Compound & Symmetry & Case & Method & Remark & Result \\
\hline
monoclinic HfO$_{2}$ & P2$_{1}$/c & Mg–Si complex ($\mathrm{Mg_{Hf}}$–$\mathrm{Si_{Hf}}$), charge -1, spin 1/2, about C1 symmetry, nucleus: Hf with 7 O at 2.03 to 2.33 Å, 3.51 Å from the atom with the most spin & DD-PBE0 on HSE06 geometries & this charge is never the stable one; the isotropic part lacks core polarization & isotropic component of the ¹⁷⁷Hf hyperfine tensor -9.39 MHz; ¹⁷⁷Hf anisotropic hyperfine parameter b (A∥ = a + 2b) 0.69 MHz \\
CuI & F-43m & under [100] uniaxial tensile stress & r²SCAN & past the first instability in r2SCAN & ε$_{trans}$ (⊥ load, ⊥ [010]) at ε$_{axial}$ = +45% -9.8 %; ε$_{trans}$ (⊥ load, ⊥ [010]) at ε$_{axial}$ = +47.5% -10.0 %; ε$_{trans}$ (⊥ load, ⊥ [010]) at ε$_{axial}$ = +50% -10.1 %; ε$_{trans}$ (⊥ load, ⊥ [010]) at ε$_{axial}$ = +52.5% -10.1 %; ε$_{trans}$ (⊥ load, ⊥ [010]) at ε$_{axial}$ = +55% -10.2 %; ε$_{trans}$ (⊥ load, ⊥ [010]) at ε$_{axial}$ = +57.5% -10.3 % \\
Ca-doped polar orthorhombic (Pca2_1) ZrO$_{2}$ with Ca on 3.12% of cation sites, compensating vacancies on 1.56% and uncompensated vacancies on 3.12% of the O sites & - & zero pressure, single Zr$_{31}$CaO$_{61}$ SQS realization, uniform (no nucleation or domain walls) switching via Pbcm with through-plane O displacement past the cations & HSE06 on r2SCAN+rVV10 geometries & not checked against measurements & energy barrier for polarization reversal 161.5 meV per formula unit \\
O at an interstitial site in amorphous In-Ga-Zn oxide (In:Ga:Zn = 2:3:1 at. ratio) & - & where, in charge state 0, a peroxide bond joins an O with 2.11 and 2.17 Å bonds to In and an O with 2.12 and 2.12 Å bonds to In, E$_{F}$ at the conduction band bottom, referenced to half the energy of O$_{2}$ & DD-PBE0 & a learned potential made the glass; not checked against measurements, and a related check on crystals missed; one site in one model; includes a lasting rearrangement of the glass & charged-state formation energy (q = -2) -2.16 eV \\
the reaction H2* → 2 H* on Al/Co-terminated CoAl(110) precovered with 14.3 Al per nm² & - & 0.91 nm² cell & r2SCAN+rVV10//rev-vdW-DF2 & the same calculation in rev-vdW-DF2 missed its lab check on clean surfaces' barriers; the slab's lower magnetic state isn't used & reverse barrier height, E$_{b}$,rev, from products at infinite separation on the surface 1.55 eV; transition-state energy referenced to the vapour-phase reactant 0.59 eV \\
TiSi$_{2}$ & Fddd & free-standing (010) slab, 0.62 nm thick,, a < b < c, 9 atomic layers thick, both surfaces Si-terminated and cut 0.72 Å above the next Ti layer, ordered F adlayer of 4.9 atoms/nm² on the top surface, transport along [10-1] at 300 K & PBEsol on rescaled r2SCAN geometries & not checked against measurements & ballistic conductance per unit width G/W 1.88 G₀/nm; area-normalized ballistic conductance 0.236 ×10¹⁵ S/m²; ballistic G/A as a fraction of the bulk value 0.403; conductivity ratio σ/σ$_{bulk}$ assuming equal, constant relaxation times 0.160; ballistic conductance relative to the clean film along the same crystal direction 0.516 \\
normal spinel Al$_{2}$MgO$_{4}$ & - & W-on-Mg substitution & HSE06 & - & r$_{min}$(W–O), charge state q = +4 1.77 angstrom; W off-site displacement, q = +4 0.00 angstrom; r$_{min}$(W–O), charge state q = +3 1.83 angstrom; W off-site displacement, q = +3 0.01 angstrom; r$_{min}$(W–O), charge state q = +2 1.90 angstrom; W off-site displacement, q = +2 0.01 angstrom \\
one H$_{2}$O molecule on suspended monolayer hexagonal BN with a 13-atom hole of the three rings around one B whose 9 rim atoms are each passivated by one H & - & translocation transition state & HSE06-D3(BJ) on r2SCAN+rVV10 geometries & - & calculated electronic bandgap at the Gamma point (periodic sheet, 92 atoms) 5.11 eV \\
wurtzite GaN & P63mc & F on N's site next to Mn on Ga's site, charge +1, spin 5/2, about Cs symmetry, nucleus: Ga with 4 N at 1.91 to 1.97 Å, 3.2 Å from the atom with the most spin, mean of 2 alike & DD-PBE0 on HSE06 geometries & the isotropic part lacks core polarization & ⁶⁹Ga isotropic hyperfine coupling 11.3 MHz; b(⁶⁹Ga) (axial hf term, A∥ = a + 2b) 0.77 MHz \\
clean m-ZrO$_{2}$(-111) & - & C atom (in C9H21O3Ti; bonded to 3 H and C; one of 6 alike) of reacted Ti(OiPr)4 (split into C9H21O3Ti (on O and Zr) and C3H7O (on Zr)), coverage 0.56 × 10¹⁴ cm⁻² & PBEsol ΔSCF on r2SCAN+rVV10 geometries & its lab check passed, but had no case like this; other products may be lower & C 1s core-level binding energy (CLBE, from the surface's pre-adsorption vacuum level, aligned to one measured peak) 290.02 eV \\
zinc blende Si$_{0.5}$Ge$_{0.5}$ & - & Ni-on-Si substitution, an ordered alloy, charge -2, spin 1, about C3v symmetry, nucleus: Ni with 4 Ge at 2.33 Å, part of the defect and with the most spin & r2SCAN on HSE06 geometries & - & spin-up minus spin-down electron count in the atom's Voronoi cell 1.054 electrons \\
zircon (ZrSiO$_{4}$) & - & W-on-Zr substitution & r2SCAN with HSE06 band edges & spin-orbit coupling matters here, and is left out; less sure for a partly filled d or f shell; the carriers may be the host's own; a charge may not be stable; the host's gap may be too narrow & (0/−1) defect level above the top of the valence band 5.93 eV; (0/−1) defect level below the bottom of the conduction band 0.52 eV \\
amorphous In-Ga mixed oxide with a molar In-to-Ga ratio of 2:1 & - & In atom (bonded to 4 O and 1 H; to 5 O without the defect; 1.97 Å from the defect) at an O vacancy holding one H (charge -1; as H on metal; the missing O was bonded to 2 In and 1 Ga; nearest metals Ga at 1.9 Å, In at 2.2 Å, In at 2.3 Å, In at 3.0 Å and In at 3.6 Å) & HSE06 on r2SCAN geometries & such values missed their lab check, which had only other elements; a learned potential made the glass; it may ionize in a larger cell; metals trap two of the electrons, and in HSE06 such forms are almost never as stable as charge +1; includes a lasting rearrangement of the glass & quadrupole coupling constant C_Q of ¹¹⁵In -188 MHz \\
tetragonal ZrO$_{2}$:La,V (P42/nmc, 9.38% La and 9.38% V relative to all cations) & - & zero external stress, random alloy modelled by one Zr$_{26}$La$_{3}$V$_{3}$O$_{64}$ SQS & HSE06 & not checked against measurements; the tetragonal cell is distorted, and is tetragonal only on average & minimum pseudocubic lattice parameter 5.138 angstrom; median of the three pseudocubic lattice parameters 5.163 angstrom; longest edge of the pseudocubic cell 5.242 angstrom \\
rhombohedral Bi2Se3 & R-3m & Au on Bi's site & r2SCAN+rVV10 & - & r$_{min}$(Au–Se), charge state q = +2 2.52 angstrom; Au off-site displacement, q = +2 0.35 angstrom; r$_{min}$(Au–Se), charge state q = 0 2.54 angstrom; Au off-site displacement, q = 0 0.26 angstrom; r$_{min}$(Au–Se), charge state q = -2 2.51 angstrom; Au off-site displacement, q = -2 1.24 angstrom \\
vitreous WO$_{3}$ & - & reaction W-O + H2 → W-H + H-O of one molecule with one W-O bond, initial state with the molecule next to one representative site: d(W–O) = 2.02 Å, ∠W–O–W = 170°, attacked W neighbors 5 O, leaving O neighbors 2 W & r2SCAN+rVV10 & a learned potential made the glass; its cells are open ones, with large voids & net atomic charge on the attacked W (Bader) 2.90 e; Bader charge of the leaving oxygen -1.07 e; AIM charge on the attacking hydrogen atom from the reactant molecule 0.01 e; Bader charge q(H) of the transferred atom 0.00 e \\